| Formula | Space group | Case | Method | Remark | Result |
|---|---|---|---|---|---|
| L11 PtCu | - | +1% biaxial strain in the (0001) plane | DFT (r2SCAN) | - | perpendicular strain ε⊥ along the (0001) normal -0.854 % |
| LiCo2GaO4 | C2/m | at 4 GPa | DFT (PBEsol) | - | calculated energy band gap 0.0 eV |
| hexagonal BaReO₃ | P6₃mc | - | MACE-MPA-0 (machine-learned potential) | doubtful: it relaxed to a cell whose proportions differ from the given one's by over 8%; without LO-TO splitting | maximum zone-center phonon frequency (no LO-TO splitting) 620 cm^-1 |
| TiSi | Cmmm | +2% uniaxial strain along [001] | DFT (PBEsol) | - | mean atomic volume 14 Å3/atom |
| molybdenum(IV) selenide | - | nanosheet | HSE03 | - | calculated energy band gap 1.9 eV |
| InAlPAs | Pmm2 | +1% uniaxial strain along [001] | PET-OMAD-S (machine-learned potential) | - | mean atomic volume 24 Å3/atom |
| LaScTa2Se8 | Cm | - | DFT (PBE) | doubtful | me* 0.59 m_0 |
| orthorhombic In₃P₂As | Pmm2 | +1% biaxial strain in the (001) plane | GFN1-xTB (tight binding) | - | mean atomic volume 27 Å3/atom |
| trigonal ordered In₀.₅Al₀.₅P | P3m1 | - | GFN1-xTB (tight binding) | - | mean atomic volume 24 Å3/atom |
| Ti3VO6 | R3 | - | DFT (LDA) | - | maximum atom-resolved spin moment 1.181 Bohr magnetons |
| hexagonal Ba₃SrNb₂O₉ | P6₃/mmc | at 6 GPa | DFT (PBE) | - | hole eff. mass (directional harmonic avg.) 2.401 m_0 |
| half-Heusler TiCoAs | - | +3% shear strain between [001] and [110] | DFT (PBEsol) | - | lowest optical phonon frequency at Γ (imaginary shown as negative) 252.2 cm^-1 |